Computed values

- O adsorbed on monolayer Ni on Pd(111) under -1.5% strain: BEEF-vdW (VASP) adsorption energy ΔE_O at θ = 1/4 ML -3.62 eV, perpendicular O–substrate stretch at θ = 1/4 ML 127 cm-1
- atomic oxygen on a +3% strained Al(111) surface: r²SCAN (VASP, four layers) adsorption energy ΔE_O at θ = 1/4 ML -4.68 eV, work function shift at 1/4 ML coverage -0.10 eV